Q: What does HSE06-D3(BJ)//r2SCAN+rVV10 give for the reaction O-H* + Cu(hfac)2 → O-Cu(hfac)* + Hhfac (first ligand exchange) on α-cristobalite SiO₂(101) with 4.9 single Si-OH groups per nm² (1.63 nm² cell) (remark: not checked against measurements)?
A: The adsorption energy before reaction (negative if bound) is -1.18 eV, the E_rxn (separated products vs. separated reactants) is 0.32 eV, the reaction energy from separated reactants to adsorbed products, before desorption is -0.42 eV and the desorption energy of the volatile product is 0.74 eV.